Calculated properties

Calculations on the (110) surface of Mg4Sn3 (Immm) (7.9 Å film) with HSE06 (remark: doubtful) yield a density of states within about 0.2 eV of the Fermi level of 0.423 states/eV per atom.
With HISS, we obtain for a thin film exposing the (100) face of KAgF5 (about 13 Å thick (on the ordered crystal's own axes), with Cl for the outermost F) a density of states within about 0.2 eV of the Fermi level of 0.062 states/eV per atom.
Calculations on a (110) film of Y5Te (about 13 Å thick, with Lu for the outermost Y) with r2SCAN yield a density of states within about 0.2 eV of the Fermi level of 1.283 states/eV per atom.
With HSE06, we obtain for Pt5In (Cmmm) a density of states within about 0.2 eV of the Fermi level of 0.699 states/eV per atom.
Calculations on Fe4CoSi (P4/mmm) with r2SCAN+rVV10 yield a density of states within about 0.2 eV of the Fermi level of 0.545 states/eV per atom, a spin polarisation near the Fermi level of -38.21 % and a largest spin moment on one atom of 2.969 μB.
Calculations on CoCu (11-20) (R-3m) (3.7 Å film) with PBEsol yield a density of states within about 0.2 eV of the Fermi level of 0.767 states/eV per atom and a largest spin moment on one atom of 1.889 μB.
With HISS, we obtain for the (101) surface of Ca5PdAg4 (P4/mmm) (10.6 Å film) a density of states within about 0.2 eV of the Fermi level of 0.426 states/eV per atom.
With r2SCAN, we obtain for a thin film exposing the (101) face of ordered Ta2Ge0.5Si0.5 (about 8 Å thick, with Ti for the outermost Ge) a density of states within about 0.2 eV of the Fermi level of 0.634 states/eV per atom.